Calculated properties

With hybrid DFT (HSE06), we obtain for tetragonal Pd3Pt (space group I4/mmm, #139) (remark: doubtful: it includes the strain energy of another functional's geometry) a ΔE (vs. Pm-3m phase) of 10.30 meV/atom.
With DFT (r2SCAN), we obtain for KTaO3 (space group Cmmm) a ΔE (vs. Pm-3m phase) of 40.40 meV/atom.
With DFT-PBEsol, we obtain for cubic F3Lu (space group Pm-3m, #221) (started as R-3c) a ΔE (vs. Pm-3m phase) of 0.00 meV/atom.
With PET-OMat-S (machine-learned potential), we obtain for tetragonal InTi3 (space group I4/mmm, #139) a ΔE (vs. Pm-3m phase) of -2.37 meV/atom.
Calculations on hexagonal Cu3Ge (space group P6_3/mmc, #194) with rVV10 (remark: doubtful: it includes the strain energy of another functional's geometry) yield a ΔE (vs. Pm-3m phase) of -16.20 meV/atom.
Calculations on tetragonal Ni3Si (space group I4/mmm, #139) with hybrid DFT (HSE06) (remark: doubtful: it includes the strain energy of another functional's geometry) yield a ΔE (vs. Pm-3m phase) of 32.47 meV/atom.
With PBEsol+SOC, we obtain for orthorhombic VZn3 (space group Cmcm, #63) (remark: doubtful: it includes the strain energy of another functional's geometry) a ΔE (vs. Pm-3m phase) of 109.4 meV/atom.
With RPA@r2SCAN, we obtain for tetragonal Ag3Pd (space group I4/mmm, #139) a ΔE (vs. Pm-3m phase) of 20.81 meV/atom.
With HISS, we obtain for orthorhombic InPt3 (space group Cmmm, #65) (remark: doubtful: it includes the strain energy of another functional's geometry) a ΔE (vs. Pm-3m phase) of 96.78 meV/atom.
Calculations on tetragonal Ni3Sn (space group I4/mmm, #139) with DFT (LDA) (remark: doubtful: it includes the strain energy of another functional's geometry) yield a ΔE (vs. Pm-3m phase) of 23.44 meV/atom.
With rigid-ion Morse (force field), we obtain for rhombohedral ordered Mg0.75Zn0.25O (space group R-3m, #166) a ΔE (vs. Pm-3m phase) of -1.58 meV/atom.